| Compound | Symmetry | Case | Theory | Elapsed time t at peak PE [fs] | Recoil atom displacement at peak potential energy [Å] | d_min(Ge–Ge) reached in the cell [Å] | d_min(Ge–Si) reached in the cell [Å] | d_min(Si–Si) reached in the cell [Å] |
|---|---|---|---|---|---|---|---|---|
| GeSi | No. 216 | primary Ge recoil, PKA coordinated by 4 Si, 144-atom supercell, 0 K, recoil direction [1 0.08 0.09], 55° from the direction to a bonded neighbor, impact parameter 1.4 Å with the Si atom 4.4 Å ahead, single trajectory, PKA energy 20.6 eV | r2SCAN molecular dynamics | 142.3 | 3.92 | 2.01 | 1.89 | 2.00 |